DFT results

Calculations on a vacancy on the zinc sublattice in SrCaZnP2 (Cmc21) with r2SCAN with HSE06 band edges (remark: further charges may be stable) yield a transition level above valence band (+2/-2) of 0.18 eV and a transition level below conduction band (+2/-2) of 0.82 eV. With r2SCAN with HSE06 band edges, we obtain for a nitrogen-on-oxygen substitution in Li4SeO5 (C2/c) (Wyckoff position 4e at (0, 0.37, 0.25)) a transition level above valence band (0/-1) of 2.75 eV and a transition level below conduction band (0/-1) of 2.06 eV. With HSE, we obtain for antisite indium on the phosphorus sublattice in Ca3InP3 (Pnma) (Wyckoff position 4c at (0.05, 0.25, 0.37)) (remark: further charges may be stable) a transition level above valence band (-1/-2) of 1.46 eV and a transition level below conduction band (-1/-2) of 0.21 eV. Calculations on the complex formed by a vacancy on the beryllium sublattice and interstitial hydrogen in bromellite (beryllia) with r²SCAN yield a transition level above valence band (+1/0) of 0.25 eV, a transition level above valence band (0/-1) of 0.96 eV and a transition level above valence band (-1/-3) of 7.06 eV. Calculations on interstitial Te in Cd4TeSe3 (R3m) with HSE yield a transition level above valence band (+2/0) of 0.07 eV and a transition level below conduction band (+2/0) of 0.85 eV. Calculations on a vacancy on the tellurium sublattice in hexagonal GST124 (R-3m) (Wyckoff position 6c at (0, 0, 0.13)) with DD-RSH-CAM (remark: further charges may be stable) yield a transition level above valence band (+2/0) of 0.08 eV and a transition level below conduction band (+2/0) of 0.29 eV. Calculations on the complex formed by a beryllium-on-aluminum substitution and a beryllium-on-aluminum substitution in wurtzite aluminum nitride (P63mc) with r²SCAN (remark: the host may rearrange around Be_Al–Be_Al(+1)) yield a transition level above valence band (+1/-1) of 0.19 eV. Calculations on a boron-on-tin substitution in BaGaSnH (P3m1) with r2SCAN with HSE06 band edges yield a transition level above valence band (0/-1) of 0.23 eV and a transition level below conduction band (0/-1) of 0.59 eV. Calculations on Zr vacancy in CaY2ZrO6 (R3) with r2SCAN with HSE06 band edges yield a transition level above valence band (-1/-2) of 1.80 eV, a transition level below conduction band (-1/-2) of 4.43 eV, a transition level above valence band (-3/-4) of 2.50 eV and a transition level below conduction band (-3/-4) of 3.73 eV. Calculations on Ba on In's site in zinc-blende InP (F-43m) with DD-RSH-CAM yield a transition level above valence band (+1/0) of 0.60 eV, a transition level below conduction band (+1/0) of 0.86 eV, a transition level above valence band (0/-1) of 0.85 eV and a transition level below conduction band (0/-1) of 0.60 eV. With DD-RSH-CAM, we obtain for Cd vacancy in Cd2SnSiP4 (I-4) (site 2c at 0 0.5 0.25) a transition level above valence band (-1/-2) of 0.73 eV and a transition level below conduction band (-1/-2) of 1.25 eV. Calculations on a carbon-on-oxygen substitution in yttrium oxytungstate (Y2WO6) (P212121) (crystallographic site 4a located at 0.18, 0.64, 0.82) with r2SCAN with HSE06 band edges (remark: further charges may be stable) yield a transition level above valence band (0/-2) of 3.37 eV and a transition level below conduction band (0/-2) of 1.61 eV. With HSE, we obtain for the complex formed by a carbon-on-oxygen substitution and a carbon-on-oxygen substitution in c-indium(III) oxide (remark: a level of C_O–C_O may be missing) a transition level above valence band (+4/+2) of 1.54 eV and a transition level below conduction band (+4/+2) of 1.06 eV. Calculations on O on P's site in AlSiP (P3m1) (site 1b at 1/3 2/3 0.09) with r2SCAN with HSE06 band edges yield a transition level above valence band (+1/0) of 1.19 eV and a transition level below conduction band (+1/0) of 0.46 eV. Calculations on Ni on Mg's site in MgCuAs (P4/nmm) with r2SCAN with HSE06 band edges yield a transition level above valence band (0/-1) of 0.10 eV, a transition level below conduction band (0/-1) of 0.13 eV, a transition level above valence band (-1/-2) of 0.10 eV and a transition level below conduction band (-1/-2) of 0.12 eV. Calculations on the complex formed by an aluminum-on-germanium substitution and an arsenic-on-germanium substitution in tetragonal germania with r²SCAN (remark: at or just beyond a band edge in HSE06) yield a transition level above valence band (0/-2) of 3.05 eV. Calculations on a vacancy on the lanthanum sublattice in scheelite lanthanum niobate with r2SCAN with HSE06 band edges (remark: further charges may be stable) yield a transition level above valence band (+3/+2) of 0.24 eV, a transition level below conduction band (+3/+2) of 5.54 eV, a transition level above valence band (+2/+1) of 0.70 eV, a transition level below conduction band (+2/+1) of 5.08 eV, a transition level above valence band (+1/-2) of 1.40 eV and a transition level below conduction band (+1/-2) of 4.38 eV. With r²SCAN, we obtain for Ca on Hf's site next to Si on Hf's site in monoclinic HfO2 (P21/c) (remark: some electrons of Ca_Hf–Si_Hf(-3) may be the host's own) a transition level above valence band (-2/-3) of 4.38 eV. With HSE, we obtain for a nitrogen-on-tellurium substitution in sulvanite-type copper vanadium telluride a transition level above valence band (0/-1) of 0.06 eV and a transition level below conduction band (0/-1) of 1.03 eV. With HSE, we obtain for a potassium-on-barium substitution in barium indium tantalate (Ba2InTaO6) (Fm-3m) (remark: further charges may be stable) a transition level above valence band (+1/-1) of 0.41 eV and a transition level below conduction band (+1/-1) of 5.47 eV. With HSE, we obtain for an aluminum-on-scandium substitution in B-type scandia (C2/m) (4i site at (0.47, 0, 0.18)) (remark: further charges may be stable) a transition level above valence band (+2/0) of 0.47 eV and a transition level below conduction band (+2/0) of 4.76 eV. With r2SCAN with HSE06 band edges, we obtain for antisite nitrogen on the oxygen sublattice in Ba4B2ON4 (Cmce) a transition level above valence band (+1/0) of 0.72 eV, a transition level below conduction band (+1/0) of 3.28 eV, a transition level above valence band (0/-1) of 1.79 eV and a transition level below conduction band (0/-1) of 2.22 eV. With HSE, we obtain for Si vacancy in BaSiO3 (P212121) a transition level above valence band (-1/-2) of 3.40 eV, a transition level below conduction band (-1/-2) of 2.99 eV, a transition level above valence band (-2/-4) of 4.26 eV and a transition level below conduction band (-2/-4) of 2.13 eV. With HSE, we obtain for a manganese-on-scandium substitution in Y2ScInS6 (R3) (remark: further charges may be stable) a transition level above valence band (+3/0) of 0.62 eV, a transition level below conduction band (+3/0) of 2.03 eV, a transition level above valence band (0/-1) of 0.71 eV and a transition level below conduction band (0/-1) of 1.94 eV.